LaCoSi (P4/nmm, #129), (001) surface; DFT-r2SCAN; r²SCAN barrier height ΔE‡ for dissociating adsorbed NH3 0.86 eV; dissociative adsorption barrier of gas-phase NH3 (r2SCAN) 0.28 eV; r2SCAN energy of NH3 fragments coadsorbed on neighboring sites -0.96 eV; energy of the NH3 dissociation transition state with the r2SCAN functional 0.28 eV; r2SCAN E_ads(NH3, molecular) -0.58 eV
ZrCuGe2 (P4/nmm, #129), (112) surface; DFT-r2SCAN (remark: on (112), nearest to Cu and Zr); r²SCAN barrier height ΔE‡ for dissociating adsorbed NH3 0.97 eV; energy of the NH3 dissociation transition state with the r2SCAN functional -0.33 eV; r2SCAN energy of NH3 fragments coadsorbed on neighboring sites -1.41 eV